First-principles data

[PBE0-D3(BJ) on r²SCAN+rVV10 geometries] a-As2Se3, reaction As-Se + H2 → As-H + H-Se of one molecule with one As-Se bond, at one 2.45 Å bond picked as typical, with the attacked As bonded to 3 Se, and the leaving Se to 2 As at an angle of 85° to the bond (remark: not checked against measurements; a learned potential made the glass): energy of the unreacted molecule adjacent to the bond vs. the isolated molecule and guest-free glass = 0.38 eV